{"compound": "cubic Y2O3", "space_group": "Ia-3", "system": "N on O's site next to interstitial H, charge 0", "method": "r2SCAN", "remark": "such values missed their lab check, which had only other elements", "initial-state shift in Y 3d core-electron binding energy (ΔCEBE) from its perfect-crystal value, for a single atom 2.3 Å from the defect center [eV]": -0.18, "initial-state contribution to the Y 3d XPS binding-energy shift from the pristine crystal, averaged over 2 atoms 2.4 Å from the defect centre [eV]": -0.12, "initial-state shift in Y 3d core-electron binding energy (ΔCEBE) from its perfect-crystal value, for a single atom 2.9 Å from the defect center [eV]": 0.13, "initial-state shift in Y 3d core-electron binding energy (ΔCEBE) from its perfect-crystal value, for a single atom 3.5 Å from the defect center [eV]": -0.01, "initial-state shift in Y 3d core-electron binding energy (ΔCEBE) from its perfect-crystal value, for a single atom 3.6 Å from the defect center [eV]": 0.01, "initial-state shift in Y 3d core-electron binding energy (ΔCEBE) from its perfect-crystal value, for a single atom 3.7 Å from the defect center [eV]": 0.03}